non-crystalline In–Ga–Zn oxide with [In]:[Ga]:[Zn] = 1:4:1, O atom (neighbours Ga at 1.80 Å (which has 3 O), Ga at 1.95 Å (5 O), Zn at 1.95 Å (4 O); 2.7 Å from the defect) at an O vacancy (charge +2; the missing O was bonded to 1 In, 1 Ga and 1 Zn; nearest metals Ga at 2.4 Å, Zn at 2.6 Å, In at 2.6 Å, Ga at 2.8 Å and Ga at 2.9 Å) by r²SCAN ΔSCF (remark: not checked against measurements; a learned potential made the glass; without the cell's charged background, about 0.2 eV higher per unit of positive charge) -> O 1s binding energy relative to the average for oxygen in the defect-free film 0.82 eV
amorphous HfO2/amorphous Al2O3 heterostructure, O atom (bonded to 1 H at 1.01 Å, 1 Al at 1.84 Å and 1 Hf at 2.09 Å; bonded to the added H; 0.4 Å into the amorphous HfO2 from the interface) at interstitial H (charge +1; 0.6 Å into the amorphous HfO2 from the interface) in a stack by PBEsol ΔSCF on HSE06 geometries (remark: atoms' shifts narrowly missed their lab check; one small model of the interface; includes a wider rearrangement of the stack) -> EB(O 1s, with defect) − EB(O 1s, same atom without defect) 1.78 eV, initial-state component of the O 1s CLS vs. the same atom in the defect-free cell 1.10 eV, final-state contribution to the O 1s core-level shift relative to the same atom without the defect 0.68 eV
amorphous indium gallium oxide with an atomic In:Ga ratio of 1:1, O atom (neighbours Ga at 1.82 Å (which has 4 O), Ga at 2.00 Å (4 O), In at 2.16 Å (6 O), In at 2.31 Å (6 O); 2.33 Å from the defect) at an O vacancy holding one H (charge +1; as H on metal; the missing O was bonded to 1 In and 2 Ga; nearest metals Ga at 1.9 Å, In at 2.2 Å, Ga at 2.4 Å, Ga at 2.9 Å and Ga at 3.5 Å) by r²SCAN ΔSCF (remark: not checked against measurements; a learned potential made the glass; without the cell's charged background, about 0.2 eV higher per unit of positive charge) -> O 1s binding energy relative to the average for oxygen in the defect-free film 0.71 eV
amorphous SiO2 slab with 2.1 –OSiMe3/nm² and 2.1 OH/nm² on its surface, O atom (in C7H6O; bonded to C, and to Si of the surface) of reacted benzaldehyde (turned into C8H9O (with CH3 from the slab, on Si)), coverage 0.69 per nm² by PBEsol ΔSCF on r²SCAN+rVV10 geometries (remark: not checked against measurements; one small patch, and a learned potential made the glass; the surface is metastable, as it has a lower form; other products may be lower) -> core-level O 1s binding-energy shift (relative to O bonded to C in gaseous benzaldehyde) -0.65 eV
amorphous In-Ga-Zn oxide (In:Ga:Zn = 2:1:3), O atom (of a hydroxyl; neighbours Ga at 2.00 Å (which has 5 O), Zn at 2.04 Å (4 O), In at 2.35 Å (6 O); H at 0.974 Å; 0.97 Å from the defect) at interstitial H (charge +1; as a hydroxyl; nearest metals Ga at 2.4 Å, In at 2.5 Å, Zn at 2.6 Å, Zn at 2.7 Å and In at 3.2 Å) by LAK ΔSCF on r²SCAN geometries (remark: a learned potential made the glass; includes a lasting rearrangement of the glass; without the cell's charged background, about 0.2 eV higher per unit of positive charge) -> O 1s binding energy relative to the average for oxygen in the defect-free film 1.65 eV
NH2-, OH- and NH-terminated amorphous Si2N2O (1.7, 3.4 and 3.4 per nm², respectively), O atom (bonded to C, and to Si of the surface; accepting an H bond from O) of intact adsorbed butanal, coverage 0.85 per nm² by HSE06 ΔSCF on r²SCAN+rVV10 geometries (remark: not checked against measurements; one small patch, and a learned potential made the glass; the surface is metastable, as it has a lower form) -> core-level O 1s binding-energy shift (relative to O bonded to C in gaseous butanal) -1.27 eV
Si(100)-(2×1):H with H–Si–Si–H dimers, O atom (in C5H12CuNO; bonded to C and Cu) of the adsorbed product of the step Si-H* + Cu(dmap)2 → Si-Cu(dmap)* + Hdmap (dmap = 1-dimethylamino-2-propoxo), coverage 0.85 per nm² by HSE06 ΔSCF on r²SCAN+rVV10 geometries (remark: not checked against measurements; the product may have lower forms) -> shift in O 1s core ionisation energy relative to oxygen attached to 2 H in H2O gas -5.88 eV
amorphous indium gallium oxide with an atomic In:Ga ratio of 1:5, O atom (neighbours Ga at 1.89 Å (which has 5 O), Ga at 1.91 Å (4 O), In at 2.20 Å (5 O); 2.2 Å from the defect) at an O vacancy holding one H (charge +1; as H on metal; the missing O was bonded to 3 Ga; nearest metals Ga at 1.9 Å, Ga at 2.1 Å, Ga at 2.4 Å, Ga at 3.4 Å and Ga at 3.6 Å) by HSE06 ΔSCF on r²SCAN geometries (remark: not checked against measurements; a learned potential made the glass; includes a lasting rearrangement of the glass; without the cell's charged background, about 0.2 eV higher per unit of positive charge) -> O 1s binding energy relative to the average for oxygen in the defect-free film 0.22 eV